* Fe5Co4Si3 (Imm2): PBEsol B_0 241 GPa
* TiNiSi-type YPdAl, (001)-oriented surface, t_film = 3.8 Å: MS1 work function Φ 2.76 eV
* Mg2Rh5CoB2 (P4/mbm), neutral missing Co atom (VCo), 40-atom supercell: AM05 density of states within about 0.4 eV of the Fermi energy 0.604 states/eV per atom, spin polarisation in the vicinity of the Fermi level -29.69 %, net spin magnetization integrated over the cell 8.44 Bohr magnetons, maximum site-projected spin moment 2.024 Bohr magnetons
* KAuCl4 (P21/c), (001)-oriented surface, t_film = 6.0 Å: r²SCAN calculated bandgap 1.87 eV